r²SCAN+rVV10, without spin-orbit coupling, averaged at 300 K, over all directions gives RbAg2VO4 (I-42m) a direction-averaged hole mass of 1.29 m_e.